Formula	Space group	System	Theory	Ce–P nearest-neighbour bond length for charge +1 [Å]	Magnitude of the Ce displacement from its lattice site for defect charge +1 [Å]	Ce–P nearest-neighbour bond length for charge 0 [Å]	Magnitude of the Ce displacement from its lattice site for defect charge 0 [Å]
InAl3P4	P-43m	Ce on In's site, an ordered alloy	DD-RSH-CAM	2.63	0.03	2.74	0.04